Calculated properties

Experiment gives LiFeTiO4 (spinel, Fd-3m) a saturation moment per atom of 0.02 μB (quenched from 1000 °C). r2SCAN+U predicts that LiFeTiO4 (space group Imma) has a largest atomic moment of 3.98 μB, a magnetisation of 0.00 T and a lead of parallel spins over the best other order of -15 meV per magnetic atom.
r2SCAN+U+rVV10 predicts that Mn2Mo2O7F2 (space group Imm2, no. 44) has a largest atomic moment of 4.16 μB, a magnetisation of 0.00 T and a lead of parallel spins over the best other order of -7 meV per magnetic atom.
constrained RPA (on r2SCAN's bands without spin) predicts that VOF2 (space group P4mm, no. 99) (bands: r2scan) has a repulsion U in the frontier d bands by constrained RPA of 6.1 eV, a Hund's coupling J in the frontier d bands by constrained RPA of 0.44 eV, a ratio U/W of the frontier d bands by constrained RPA of 1.07 and a ratio of the cost of moving an electron between two ions to its orbitals' spread by hopping of 3.78.
r²SCAN gives V7O3 (space group C2/m, no. 12) (NSP calculation) a volume of 11 Å³/atom.
r²SCAN predicts that Rb2NaAs7 (space group P1) has a density of 3.55 g/cm³, an energy above competing phases of 41 meV/atom and a cohesive energy of 2.66 eV/atom.
r²SCAN gives Sr4CuO5 (space group Cmcm, no. 63) a density of 5.10 g/cm³, an energy above competing phases of 29 meV/atom and a cohesive energy of 5.08 eV/atom.
r²SCAN gives half-Heusler LiCdSb a formation energy of -0.5 eV/atom.
r2SCAN+rVV10 predicts that antifluorite K2Te has a magnetic moment of 0.0 μB/atom.